[r2SCAN meta-GGA] Lu₂BeO₄ (space group No. 139): magnetic moment = 0.00 μB/atom
[r2SCAN meta-GGA] FeIn₄Si₅ (space group No. 156): magnetic moment = 0.00 μB/atom
[r2SCAN+rVV10] Ti₄CO₂ (space group No. 164): magnetic moment = 0.00 μB/atom
[r2SCAN meta-GGA] Ba4MgZnIr2O12 (space group P21/m): magnetic moment = 0.00 μB/atom
[r2SCAN meta-GGA] Li2BeTiO4 (space group I-4): magnetic moment = 0.00 μB/atom
[vdW-DF-cx] La2NI3 (space group Cmme): magnetic moment = 0.00 μB/atom
[r2SCAN meta-GGA] BaBiSbSe₂ (space group No. 6): magnetic moment = 0.00 μB/atom
[r2SCAN+rVV10] Ni₄Bi₂S (space group No. 12): magnetic moment = 0.00 μB/atom